Computed values

Within RPBE, CoYSi2 in Cmcm (remark: not checked against measurements) is found to have a ρλ along the a axis at constant λ of 11.4 ×10⁻¹⁶ Ω m², a resistivity–mean free path product for transport along b, constant-λ approximation of 32.1 ×10⁻¹⁶ Ω m², a product of bulk resistivity and electron mean free path for current along c, with constant mean free path of 8.62 ×10⁻¹⁶ Ω m² and a direction-averaged ρ₀λ product (constant mean free path approximation) of 12.8 ×10⁻¹⁶ Ω m².
delafossite PtCoO2 was studied in DFT (PBEsol) (remark: not checked against measurements), where its ρλ along the a axis at constant λ equals 13.7 ×10⁻¹⁶ Ω m², its product of bulk resistivity and electron mean free path for current along c, with constant mean free path equals 6800 ×10⁻¹⁶ Ω m² and its direction-averaged ρ₀λ product (constant mean free path approximation) equals 20.6 ×10⁻¹⁶ Ω m².
Within LAK, Rh4La3Ge4 in Immm (structure optimized with r2SCAN, axes chosen so that c > b > a) is found to have a ρλ along the a axis at constant λ of 17.3 ×10⁻¹⁶ Ω m², a resistivity–mean free path product for transport along b, constant-λ approximation of 20.1 ×10⁻¹⁶ Ω m², a product of bulk resistivity and electron mean free path for current along c, with constant mean free path of 50.1 ×10⁻¹⁶ Ω m² and a ρ×λ figure of merit (constant mean free path, from the isotropic average of the conductivity tensor) of 23.5 ×10⁻¹⁶ Ω m².
CoYGe2 in Cmcm was studied in r²SCAN + spin-orbit coupling (remark: not checked against measurements), where its ρλ along the a axis at constant λ equals 11.7 ×10⁻¹⁶ Ω m², its resistivity–mean free path product for transport along b, constant-λ approximation equals 37.0 ×10⁻¹⁶ Ω m², its product of bulk resistivity and electron mean free path for current along c, with constant mean free path equals 9.37 ×10⁻¹⁶ Ω m² and its direction-averaged ρ₀λ product (constant mean free path approximation) equals 13.7 ×10⁻¹⁶ Ω m².
Nb3B4 in Immm was studied in LAK (remark: not checked against measurements), where its ρλ along the a axis at constant λ equals 8.85 ×10⁻¹⁶ Ω m², its resistivity–mean free path product for transport along b, constant-λ approximation equals 11.1 ×10⁻¹⁶ Ω m², its product of bulk resistivity and electron mean free path for current along c, with constant mean free path equals 12.7 ×10⁻¹⁶ Ω m² and its direction-averaged ρ₀λ product (constant mean free path approximation) equals 10.6 ×10⁻¹⁶ Ω m².